- PbMn₂ in Cmcm: r²SCAN density 9.04 g/cm³, energy above competing phases 179 meV/atom, cohesive energy 2.91 eV/atom, states at Fermi level 0.45 per eV per atom